formula; system; theory; remark; lattice constant a [Å]; unit-cell dimension b [Å]; c-axis length [Å]; formula unit volume V_fu [Å^3]; mean metal–anion–metal bridging angle between octahedra [deg]
Ruddlesden-Popper phase Ba3Zr2O7; (001) film at +2% biaxial strain, space group Cmcm, the ideal Ruddlesden-Popper cell's axes a ≤ b; DFT-PBEsol; not checked against measurements; 4.265; 4.265; 21.354; 194.25; 173.8